Crystal	System	Theory	Remark	Result
gas-phase reaction GaCl2(NSi2H6) → GaCl2 + NSi2H6	NSi2H6: disilylamido	ωB97M-V//PBE0-D3(BJ)	not checked against measurements	BDE at 298 K 379.6 kJ mol⁻¹; ΔG_r at 298 K and 1 bar 322 kJ mol⁻¹; ΔG_r at 500 K and 1 bar 283 kJ mol⁻¹; ΔG_r at 700 K and 1 bar 245 kJ mol⁻¹
gas-phase reaction BMe2Ph → BMe2 + Ph	-	CCSD(T)//PBE0-D3(BJ)	not checked against measurements	BDE at 298 K 486.0 kJ mol⁻¹
the gas-phase reaction LaCl2(OSiMe3) → LaCl2 + OSiMe3	-	ωB97M-V//PBE0-D3(BJ)	not checked against measurements	BDE at 298 K 567.0 kJ mol⁻¹; ΔG_r at 298 K and 1 bar 517 kJ mol⁻¹; ΔG_r at 500 K and 1 bar 480 kJ mol⁻¹; ΔG_r at 700 K and 1 bar 443 kJ mol⁻¹
the gas-phase reaction Hf(nPr)4 → Hf(nPr)3 + nPr	-	ωB97M(2)//PBE0-D3(BJ)	not checked against measurements	BDE at 298 K 327.4 kJ mol⁻¹